GaAl2P3 in Cc; G₀W₀@HSE06; smallest direct quasiparticle gap from G0W0 on top of HSE06: 3.07 eV; excess of the smallest direct quasiparticle bandgap over the fundamental one in one-shot GW from HSE06: 0.34 eV
InScSe2 in R-3m, #166, (0001) surface plane; r2SCAN+rVV10 (remark: may be polar); surface formation energy: 0.62 J/m2
BaF10Zr2 in C2/c, #15, (001) surface plane; DFT-r2SCAN (remark: perhaps lowered by a distortion); surface formation energy: 0.35 J/m2
cristobalite-like germanium(IV) selenide in I-42d, #122; r2SCAN+rVV10; calculated VBM–CBM gap: 1.80 eV [measured: GeSe2 (amorphous): optical gap 2.2 eV (optical absorption)]